Compound  Symmetry  Case  Method  Calculated width of the largest electronic gap close to E_F [eV]  Calculated gap between the highest occupied and lowest unoccupied levels [eV]
Ga₂SSe₂  #8  neutral selenium-site vacancy (3-fold site), 30-atom cell  DD-r2SCANH  1.009  1.009